Computed values

Within r²SCAN, a (001) film of LaZn2In (about 8 Å thick (on the ordered crystal's own axes), with Al for the outermost In) is found to have an electron work function of 3.19 eV.
The Te$_\text{Sb}^{×}$ defect (site 2 of 2) in Al$_{5}$Sb$_{3}$Te$_{3}$ (Pmm2) (pure-element reservoirs, 44-atom supercell) was studied in GGA-PBEsol (remark: doubtful), where its E$_{f}$ equals 0.53 eV.
The Vac$_\text{Co}^{×}$ defect in Co$_{3}$Ru$_{3}$W$_{2}$ (P$\bar{6}$m2) (24-atom supercell) was studied in LDA, where its D(E) averaged from about 0.4 eV below to about 0.4 eV above E$_{F}$ equals 1.028 states/eV per atom.
Within GGA-PBEsol, a (010)-oriented In$_{5}$LaRh$_{6}$ surface (Cmmm) (d$_{slab}$ = 6.8 Å) (remark: doubtful) is found to have a D(E) averaged from about 0.2 eV below to about 0.2 eV above E$_{F}$ of 0.616 states/eV per atom.
Cl$_{6}$MnNaTl$_{2}$ (I4/m) was studied in r2SCAN+rVV10, where its highest spin magnetic moment among all atomic sites equals 3.732 μ_B.
Within r2SCAN+SOC, LaSi$_{4}$Sr (I$\bar{4}$m2) (remark: doubtful: it includes the strain energy of another functional's geometry) is found to have a ΔE$_{f}$ of -0.58 eV/atom.
FeNi3B2 (C2) was studied in MACE-MPA-0 (machine-learned potential), where its Hill-averaged shear modulus G$_{H}$ equals 107.1 GPa, its Hill Young's modulus E$_{H}$ equals 279.1 GPa and its Poisson's ratio ν$_{H}$ in the Hill approximation equals 0.304.
Within r²SCAN, the Na$_\text{Li}$ defect in BaLiSb (P6$_{3}$/mmc) (1-in-8 replacement) is found to have an a of 4.970 Å, a unit-cell edge length c of 9.140 Å, a ⟨d⟩ from the doped site to its 3 NNs of 2.970 Å and a relative variation of the volume per atom of 1.367 %.
Within MS-B86bl, a (110)-oriented AlRu$_{2}$Si surface (P4/mmm) (d$_{slab}$ = 4.1 Å) is found to have a D(E) averaged from about 0.2 eV below to about 0.2 eV above E$_{F}$ of 0.906 states/eV per atom.
a (11$\bar{2}$0)-oriented C$_{2}$SSiTi$_{4}$ surface (P$\bar{6}$m2) (d$_{slab}$ = 4.6 Å) was studied in GGA-PBEsol, where its specific surface energy equals 2.56 J m⁻².
Within optB86b-vdW, a sheet of Ac2SnAt2 is found to have an EA of 4.12 eV.
Within r2SCAN+rVV10, a (11$\bar{2}$0)-oriented CoIrNi$_{2}$Sc$_{4}$ surface (R$\bar{3}$m) (d$_{slab}$ = 6.6 Å) is found to have a D(E) averaged from about 0.2 eV below to about 0.2 eV above E$_{F}$ of 0.715 states/eV per atom.
Within HSE06, ordered Ta$_{0.75}$Nb$_{0.25}$Zn$_{3}$ (P$\bar{6}$m2) is found to have a ΔE$_{f}$ of 0.04 eV/atom.
Within r²SCAN, a neutral N vacancy (site 1 of 2) in Hf8Al4CN3 (P-3m1) (48-atom cell, from the pure elements) is found to have an E$_{f}$ of 4.81 eV.
The Ni$_\text{Cu}^{×}$ defect in CuNiRu$_{2}$ (P2/m) (pure-element reservoirs, 32-atom supercell) was studied in MACE-MPA-0 (machine-learned potential), where its E$_{f}$ equals -0.36 eV.
The Cu$_\text{Co}$ defect (site 1 of 2) in CoMg (Fd$\bar{3}$m) (1-in-12 replacement) was studied in r²SCAN, where its D(E) averaged from about 0.4 eV below to about 0.4 eV above E$_{F}$ equals 0.624 states/eV per atom, its spin polarisation in the vicinity of the Fermi level equals -43.60 %, its total magnetic moment per cell equals 17.66 μ_B and its highest spin magnetic moment among all atomic sites equals 1.948 μ_B.